crystal  theory  remark  reaction energy (each species adsorbed separately) [eV]
elementary step CH3C(O)2CHC(CH2)O* + * → CH3C(O)2CC(CH2)O* + H* on Mo(111)  optB88-vdW//rev-vdW-DF2  not checked against measurements  0.02